Simulation summary

Ta3NbC4 in Fmmm was studied in LDA, where its density of states within about 0.4 eV of the Fermi level equals 0.322 states/eV per atom.
Within rSCAN, a two-dimensional crystal of tin monoxide (remark: doubtful: it relaxed to a cell whose proportions differ from the given one's by over 8%) is found to have an electron affinity of 2.8 eV.
KInSn in F-43m was studied in GGA-PBEsol (remark: without LO-TO splitting), where its top optical phonon equals 166 cm-1.
Within GGA-PBEsol, lithium indium oxide in I41/amd (ε_biax = +2.4% in the (001) plane) is found to have a lowest optical phonon at the zone centre (negative if imaginary) of 137.3 cm⁻¹, a mean electronic relative permittivity of 4.529 and a long-wavelength refractive index (mean over directions) of 2.128.
Within r²SCAN, rock-salt HfN in Fm-3m is found to have a density of states within about 0.2 eV of the Fermi level of 0.302 states/eV per atom and a mean Fermi velocity of 11.01 10⁵ m/s.
Within GGA-PBE, KLaTi2O6 in Pmm2 is found to have a volume of 12 Å³/atom.
Within PET-OMAD-S+D3(BJ) (machine-learned potential), Ga2PAs in P3m1 (cell parameters taken from In2PAs) is found to have a shear modulus (Hill average) of 31.65 GPa, a Young's modulus (Hill average) of 64.76 GPa, an elastic constant C11 of 67.67 GPa, an elastic constant C12 of 4.32 GPa, an elastic constant C13 of -3.36 GPa and an elastic constant C33 of 73.19 GPa.
BiPSeTe2 in R3m was studied in PET-OMat-S+D3(BJ) (machine-learned potential), where its shear modulus (Hill average) equals 22.75 GPa, its Young's modulus (Hill average) equals 58.42 GPa, its elastic constant C11 equals 82.47 GPa, its elastic constant C12 equals 26.28 GPa, its elastic constant C13 equals 31.61 GPa and its elastic constant C33 equals 63.51 GPa.
Li4CaMgSn2 in R-3m was studied in GGA-PBE, where its calculated band gap equals 0.0 eV.
Within LDA, Cs2Pb2Cl3Br3 in Cm is found to have a volume of 36 Å³/atom.
Nb7Fe6 mu phase was studied in PET-OMat-S (machine-learned potential), where its energy of formation equals -0.1 eV/atom.
antimony(III) telluride in R-3m (+4.5% strain along [11-20], no Poisson relaxation) was studied in PET-OMat-S+D3(BJ) (machine-learned potential), where its lowest optical phonon at the zone centre (negative if imaginary) equals 46.12 cm⁻¹.